First-principles data

We ran HSE06 hybrid DFT on the (100) Sr2HfS4 surface (Pbam) (10.9 Å thick film) and found that its electron affinity is 3.35 eV.

When an isolated sheet of YFeF6 (C2/m) (N = 2 layers) is calculated with HSE06 hybrid DFT, the electron affinity is 5.51 eV.

We ran HISS on the (11-20) Sc2AsSe surface (R-3m) (7.6 Å thick film) (remark: doubtful: it includes the strain energy of another functional's geometry) and found that its surface energy is 1.26 J/m2.

We ran rMS-RPBEl on a substitutional Pt impurity at the Ir site in Mg3Ir3ZnGa2 (P-62m) (1/9 substitution) and found that its density of states within about 0.4 eV of the Fermi level is 0.295 states/eV per atom.

We ran SevenNet-0 (machine-learned potential) on the (100) Zr2TaGe2 surface (P4/mbm) (10.4 Å thick film) and found that its surface energy is 2.19 J/m2.

We ran PET-OMat-S (machine-learned potential) on the (100) surface of Y4CS3 (I4/mmm) (8.1 Å film) and found that its surface energy is 0.55 J/m2.

When a substitutional Sb impurity at the P site (site 6 of 7) in In5Al3P7As (R3m) (1/28 substitution) is calculated with PET-OMat-S (machine-learned potential), the substitution energy is 0.88 eV.

We ran optB86b-vdW on a neutral Sb vacancy (site 2 of 3) in Sb3Te2S (P-3m1) (48-atom cell, from the pure elements) (remark: doubtful: it includes the strain energy of another functional's geometry) and found that its formation energy is 1.40 eV.

When TaPtIn (F-43m) is calculated with DFT (PBEsol), the volume is 19.8 Å³/atom.

When a (001)-oriented slab of LaPd4Sn6 (ca. 10 Å thick, in the ordered crystal's own setting, outermost Sn sites occupied by Pb) is calculated with optB88-vdW, the work function is 4.00 eV.

When the (001) surface of Ni4Au2Sn7 (C2/m) (8.2 Å film) is calculated with vdW-DF2, the density of states within about 0.2 eV of the Fermi level is 0.634 states/eV per atom.

We ran r2SCAN meta-GGA on a neutral missing Si atom (site 1 of 6) in SnSi3C (R3m) (periodic cell with 40 atoms) and found that its mean outward shift of the defect site's first shell of neighbours is 0.260 Å and its largest shift of a host atom is 0.440 Å.

When a substitutional Si impurity at the Zn site in stannite copper zinc germanium sulfide (I-42m) (1/4 substitution) is calculated with r2SCAN meta-GGA (remark: doubtful), the net spin moment of the cell is 0.389 μB and the largest spin moment on one atom is 0.036 μB.

When CoNiInSb (P2_1) is calculated with vdW-DF2 (remark: doubtful: it includes the strain energy of another functional's geometry), the formation energy is 0.36 eV/atom.

We ran HSE06 hybrid DFT on a neutral Cu-on-Au antisite defect (next to 3 Au) in La2Au3Cu (Pmm2) (24-atom cell, chemical potentials of the pure elements) (remark: doubtful: it includes the strain energy of another functional's geometry) and found that its formation energy is 0.75 eV.

When a substitutional In impurity at the Hg site in Rb2NaHgF6 (Fm-3m) (1/4 substitution) is calculated with DFT (PBEsol) (remark: doubtful: the average over energy may be far from the value at the Fermi level itself, and can even change the other way), the density of states within about 0.4 eV of the Fermi level is 0.388 states/eV per atom.

We ran r2SCAN meta-GGA on a substitutional Zr impurity at the Ti site in Ti2TaMn (P4/mmm) (1/16 substitution) and found that its lattice constant a is 3.000 Å, its lattice constant c is 6.898 Å, its mean distance from the doped site to its 13 nearest neighbours is 2.882 Å and its change in volume per atom is 1.168 %.

When Zr2AgAuZn4 (Amm2) is calculated with DFT-LDA, the density of states within about 0.4 eV of the Fermi level is 0.499 states/eV per atom.

When a substitutional Re impurity at the Nb site in fergusonite lanthanum niobate (1/4 substitution) is calculated with r2SCAN meta-GGA, the net spin moment of the cell is 2 μB.

We ran r2SCAN meta-GGA on the (001) TaW6 surface (I4/mmm) (11.1 Å thick film) and found that its density of states within about 0.2 eV of the Fermi level is 0.980 states/eV per atom.

When ZrTi2Re8Al (P3m1) is calculated with MACE-MPA-0 (machine-learned potential), the shear modulus (Hill average) is 80.38 GPa, the Young's modulus (Hill average) is 220.0 GPa, the elastic constant C11 is 412.7 GPa, the elastic constant C12 is 231.1 GPa, the elastic constant C13 is 203.9 GPa and the elastic constant C33 is 409.5 GPa.

When the (110) FeCoPdNi surface (P4mm) (7.2 Å thick film) is calculated with DFT (PBEsol), the work function is 4.78 eV.

When Sr2Au4SnGe3 (P-4m2) is calculated with SG4, the density of states within about 0.4 eV of the Fermi level is 0.392 states/eV per atom.

We ran OFR2 on a neutral missing Mo atom in Mg3MoO6 (R3) (70-atom cell, chemical potentials of the pure elements) (remark: doubtful: it includes the strain energy of another functional's geometry) and found that its formation energy is 15.32 eV.